Computed values

α-nitrogen (N) by RPA@r2SCAN => total energy with respect to the P63/mmc structure -5.20 meV atom⁻¹
CaHgGe (P63mc) by SCAN (remark: doubtful: it includes the strain energy of another functional's geometry) => total energy with respect to the P63/mmc structure -33.31 meV atom⁻¹
CaCuBi (Pnma) by BLYP (remark: doubtful: it includes the strain energy of another functional's geometry) => total energy with respect to the P63/mmc structure 34.65 meV atom⁻¹
wurtzite HgTe (P63mc) by r²SCAN => total energy with respect to the P63/mmc structure -135.7 meV atom⁻¹
MgYAu2 (Amm2) by SCAN (remark: doubtful: it includes the strain energy of another functional's geometry) => total energy with respect to the P63/mmc structure 100.0 meV atom⁻¹
BaSn (R-3m) by RPA@r2SCAN => total energy with respect to the P63/mmc structure 186.7 meV atom⁻¹
YZnGa (P-6m2) by RPA@r2SCAN (remark: doubtful: it includes the strain energy of another functional's geometry) => total energy with respect to the P63/mmc structure 14.85 meV atom⁻¹
V2AlC (R-3m) by RPA@r2SCAN => total energy with respect to the P63/mmc structure 84.26 meV atom⁻¹